First-principles data

Q: What does rev-vdW-DF2//r²SCAN+rVV10 give for TiF4 adsorbate on non-crystalline HfO2 with an areal density of 6.7 OH groups per nm² (coverage 0.84 × 10¹⁴ cm⁻², molecular state) (remark: not checked against measurements; partly dissociated, with a bond stretched by over 18%; one small patch, and a learned potential made the glass; a bond of the surface opens)?
A: The adsorption energy E_ads (negative = exothermic) is -1.99 eV.

Task: estimate the r²SCAN+rVV10 result for oxygen-deficient Pb-doped rutile TiO2 (1 Ti-site Pb and 1 O vacancy in 16 f.u.) (most stable ordering identified (Cm), optimized at zero stress, undistorted rutile axes labeled so that a ≤ b) (remark: not checked against measurements; the rutile cell is partly reconstructed; the rutile cell can't hold a distortion that may lower it; undoped rutile TiO2 comes out much too soft; includes local shifts around the defects).
Answer: polar displacement parallel to a averaged over titanium sites 0.004 Å, b component of the average Ti polar displacement 0.004 Å and mean polar off-centring of titanium along the c axis 0.033 Å

Q: What does PBEsol ΔSCF on HSE06 geometries give for an O atom (bonded to 3 Ga at 1.83 to 1.95 Å; 2.9 Å from the defect's centre; 3.5 Å into the β-Ga2O3 from the interface) at an O vacancy with added H (charge +1; 1.0 Å into the β-Ga2O3 from the interface) in a stack of a-Al2O3 on (-201)-oriented β-Ga2O3 (remark: atoms' shifts narrowly missed their lab check; one small model of the interface; the glass has partly ordered)?
A: The core-level O 1s binding-energy shift (relative to the mean line inside the β-Ga2O3 without the defect) is 0.53 eV, the initial-state part of the O 1s shift (relative to the mean line inside the β-Ga2O3 without the defect) is 0.26 eV and the final-state (screening) part of the O 1s shift (relative to the mean line inside the β-Ga2O3 without the defect) is 0.27 eV.

Task: estimate the RPBE//rev-vdW-DF2 result for the reaction cyclo[CH(SiCl3)CHCHCHCH]* → cyclo[CH(SiCl2)CHCHCHCH]* + Cl* on Si-terminated CoSi2(111).
Answer: transition-state energy referenced to the vapor-phase reactant 1.67 eV